An atomically thin sheet of TaMo3S8 was studied in DFT (PBEsol), where its E_vac − E_F equals 5.93 eV.

Within DFT-LDA, the (100) surface of NbMoAs2 in Imm2 (10.0 Å film) is found to have an E_vac − E_F of 4.61 eV.

The (111) surface of NiAg3 in Pm-3m, No. 221 (film thickness 4.5 Å) was studied in r2SCAN meta-GGA, where its E_vac − E_F equals 4.69 eV.

The (110) surface of VTaC2 in P4/mmm, No. 123 (film thickness 4.4 Å) was studied in r2SCAN meta-GGA, where its E_vac − E_F equals 3.48 eV.

Within DFT (PBEsol), the (100) surface of TaVN2 in Imm2, No. 44 (film thickness 4.3 Å) is found to have an E_vac − E_F of 4.03 eV.

Within DFT-LDA, the (001) surface of NiBi2 in C2/m (16.4 Å film) is found to have an E_vac − E_F of 4.17 eV.

Within DFT (PBEsol), the (11-20) surface of LiNiSSe in P3m1, No. 156 (film thickness 6.9 Å) is found to have an E_vac − E_F of 4.89 eV.

The (11-20) surface of Co2NiSi6 in P-3m1 (3.8 Å film) was studied in r2SCAN+rVV10, where its E_vac − E_F equals 4.82 eV.

Within rSCAN, the (110) surface of B1 cadmium monoxide (film thickness 20.3 Å) is found to have an E_vac − E_F of 5.12 eV.

A thin (100)-oriented layer of SrZnPF (~8 Å thick, outermost Zn replaced by Ni) was studied in DFT (PBE), where its E_vac − E_F equals 3.76 eV.

The (110) surface of LiRuIn2 in Fm-3m, No. 225 (film thickness 9.1 Å) was studied in r2SCAN meta-GGA, where its E_vac − E_F equals 4.27 eV.

Within r2SCAN meta-GGA, an atomically thin sheet of TiSnSe4 in P2/m, No. 10 (1-layer) is found to have an E_vac − E_F of 5.82 eV.

Within DFT-LDA, the (11-20) surface of MnCoS2 in R-3m (5.3 Å film) is found to have an E_vac − E_F of 4.85 eV.

Within DFT (PBE), the (010) surface of VPtNi in Imm2, No. 44 (film thickness 3.7 Å) is found to have an E_vac − E_F of 4.66 eV.

Within r2SCAN meta-GGA, the (100) surface of Hf3Ge2 in P4/mbm, No. 127 (film thickness 7.1 Å) is found to have an E_vac − E_F of 3.94 eV.

Within vdW-DF, an As-on-Se substitution (As_Se) in a sheet of In3AlGa2S3Se3 (on 1 of 9 sublattice sites) (remark: doubtful) is found to have an E_vac − E_F of 5.19 eV.

A thin (10-10)-oriented layer of elemental ruthenium (~9 Å thick, outermost Ru replaced by Pt) was studied in DFT (PBEsol), where its E_vac − E_F equals 5.50 eV.

Within DFT (PBEsol), the (10-10) surface of CoNiSi4 in R-3m, No. 166 (film thickness 4.4 Å) is found to have an E_vac − E_F of 4.62 eV.

Within r2SCAN meta-GGA, the (100) surface of BaPtSi3 in I4mm, No. 107 (film thickness 8.8 Å) is found to have an E_vac − E_F of 3.60 eV.

In the lab, Co (fcc, Fm-3m) shows a work function of 5 eV. Within DFT (PBE), the (111) surface of cobalt metal in Fm-3m, No. 225 (film thickness 6.1 Å) is found to have an E_vac − E_F of 5.01 eV.

Within DFT (PBE), the (10-10) surface of WAl5 in P6322, No. 182 (film thickness 4.3 Å) is found to have an E_vac − E_F of 4.49 eV.

Within WC, the (100) surface of LiFeP in P4/nmm, No. 129 (film thickness 9.1 Å) (remark: doubtful) is found to have an E_vac − E_F of 4.28 eV.

An atomically thin sheet of HfSnS2Se2 in Pm, No. 6 (2-layer stack) was studied in optB88-vdW (remark: doubtful), where its E_vac − E_F equals 6.32 eV.

Within rSCAN, a sheet of Ge2P2Te in P-3m1 (3 layers) is found to have an E_vac − E_F of 5.23 eV.